Computed values

- 4H-SiC (P63mc), Zr on Si's site, 4H polytype, quasi-cubic (k) Si site, neutral, averaged over directions: r2SCAN + T-matrix and Boltzmann transport (remark: this method missed its lab check) defect density threshold for 10% suppression of κph at room temperature 1.4e+18 per cm³, defect density threshold for 50% suppression of κph at room temperature 4.7e+19 per cm³